Computed values

## monoclinic Au$_5$Zn$_2$Al$_2$ (C2/m, #12), (0 1 0) surface, 6.5 Å slab
DFT (PBEsol) results
vacuum work function: 4.72 eV

## tetragonal Sc$_2$RhPd (P4/mmm, #123), (1 1 0) surface, 4.5 Å slab
DFT (PBEsol) results
vacuum work function: 3.62 eV

## Pd5Cu2Sb (I4/mmm), (100) surface, 10.1 Å film
DFT (r2SCAN) results
vacuum work function: 4.65 eV

## monoclinic ZrVSnSe$_6$ (Cm, #8), nanosheet, 1-layer slab
rVV10 results
vacuum work function: 5.65 eV